First-principles data

DFT-PBEsol run on Sr3CdPtO6 (C2/c), on the lattice of Sr3CuPtO6 finished: mean distance to the nearest neighbour = 2.175 Å, mean distance from the Cd site to its 4 nearest neighbours = 2.309 Å
DFT-r2SCAN run on strontium pyrovanadate (Cmcm), on the lattice of Sr2Ta2O7 finished: mean distance to the nearest neighbour = 1.958 Å, mean distance from the V site to its 6 nearest neighbours = 1.954 Å
DFT-r2SCAN run on Cr5Al2CN2 (R-3m), on the lattice of Ti5Al2CN2 finished: mean distance to the nearest neighbour = 2.222 Å, mean distance from the Cr site to its first shell of neighbours = 2.093 Å
DFT-r2SCAN run on CoPdGe2Si2 (R-3m), on the lattice of RuPdGe2Si2 finished: mean distance to the nearest neighbour = 2.453 Å, mean distance from the Co site to its 8 nearest neighbours = 2.465 Å
DFT-r2SCAN run on magnesium iridium nitride (MgIr2N6) (Cmmm), on the lattice of MgIr2O6 finished: mean distance to the nearest neighbour = 1.890 Å, mean distance from the N site to its 3 nearest neighbours = 1.995 Å
DFT-PBEsol run on intermetallic ReRuFeAl (F-43m), on the lattice of MnRuFeAl finished: mean distance to the nearest neighbour = 2.499 Å, mean distance from the Re site to its 8 nearest neighbours = 2.499 Å
DFT-r2SCAN run on MgCu2WN4 (I-42m), +3% uniaxial strain along [100], other dimensions held finished: mean distance to the nearest neighbour = 1.945 Å, shortest distance from N to its first shell of neighbours = 1.886 Å, longest distance from N to its first shell of neighbours = 2.094 Å
DFT-r2SCAN run on calcium platinum rhodium silicide (Ca2PtRhSi2) (P21/m), +1.5% biaxial strain in the (001) plane, other dimensions held finished: mean distance to the nearest neighbour = 2.641 Å, shortest distance from Pt to its first shell of neighbours = 2.470 Å, longest distance from Pt to its first shell of neighbours = 3.191 Å
DFT-HSE06 run on calcium cadmium arsenide (CaCdAs) (C2/m), on the lattice of CaZnAs finished: mean distance to the nearest neighbour = 2.698 Å, mean distance from the Cd site to its 4 nearest neighbours = 2.708 Å
DFT-PBEsol run on intermetallic Fe5Co2Pt (R3m), +4.5% biaxial strain in the (0001) plane, other dimensions held finished: mean distance to the nearest neighbour = 2.416 Å, shortest distance from Pt to its first shell of neighbours = 2.555 Å, longest distance from Pt to its first shell of neighbours = 2.954 Å
r2SCAN+D3(BJ) run on Ti4Se5S3 (Pm), on the lattice of Hf4Se5S3 finished: mean distance to the nearest neighbour = 2.479 Å, mean distance from the Ti site to its 6 nearest neighbours = 2.555 Å
DFT-PBEsol run on cadmium nickel oxide (Cd2NiO3) (P-3m1), spins up-up-down-down finished: mean distance to the nearest neighbour = 2.225 Å
DFT-r2SCAN run on Sc4BAs2 (I4/mmm), on the lattice of Sc4BSb2 finished: mean distance to the nearest neighbour = 2.505 Å, mean distance from the As site to its 9 nearest neighbours = 3.136 Å
DFT-r2SCAN run on zinc silicon arsenide (I-42d), on the lattice of SnSiAs2 finished: mean distance to the nearest neighbour = 2.546 Å, mean distance from the Zn site to its 4 nearest neighbours = 2.804 Å
DFT-r2SCAN run on intermetallic NbMoRu2Co2 (Cm), -1.5% biaxial strain in the (001) plane, other dimensions held finished: mean distance to the nearest neighbour = 2.544 Å, shortest distance from Nb to its first shell of neighbours = 2.533 Å, longest distance from Nb to its first shell of neighbours = 2.950 Å
DFT-r2SCAN run on potassium nickel trichloride (Pm-3m), on the lattice of KHgCl3 finished: mean distance to the nearest neighbour = 2.852 Å, mean distance from the Ni site to its 6 nearest neighbours = 2.634 Å